Computed values

KYSO (P2/m); DFT (PBE) (remark: doubtful: it includes the strain energy of another functional's geometry); mixing energy relative to KYS2 and KYO2 in the R-3m structure: 135.7 meV/atom